Calculated properties

Nb2Ru (I4/mmm) / HSE06 / bulk modulus B 240 GPa